DFT results

crystal	space group	system	theory	energy of formation [eV]
MgZr3N	Cmcm	neutral N vacancy, N-rich	DFT-r2SCAN	4.82
Ti4Cr2Ge5	Ibam	neutral Ti vacancy, Ti-rich	DFT-PBEsol	2.06